At the r2SCAN+rVV10 level, TaOAt₂ in C2/m, no. 12 shows a density of 8.99 g/cm³ and a formation energy with spin-orbit coupling of -1.188 eV/atom.